Calculated properties

[DFT-PBEsol] LuAgF4 (P4/mmm): n(193 nm) = 1.978, imaginary refractive index (193 nm) = 0.421, direction-averaged n(0) = 1.678, optical anisotropy Δn (ne − no) = 0.008
[DFT-PBEsol] RbLi2CuSe2 (I4mm): n(193 nm) = 1.555, imaginary refractive index (193 nm) = 1.556, direction-averaged n(0) = 2.126, optical anisotropy Δn (ne − no) = 0.283
[DFT-PBEsol] YAgF4 (P4/mmm): n(193 nm) = 1.920, imaginary refractive index (193 nm) = 0.259, direction-averaged n(0) = 1.665, optical anisotropy Δn (ne − no) = 0.007
[DFT-PBEsol] LiAuO2 (C2/m): n(193 nm) = 1.750, imaginary refractive index (193 nm) = 1.663, direction-averaged n(0) = 2.430
[DFT-PBEsol] RbInF2Cl2 (P4/mmm): n(193 nm) = 1.708, imaginary refractive index (193 nm) = 0.287, direction-averaged n(0) = 1.628, optical anisotropy Δn (ne − no) = 0.149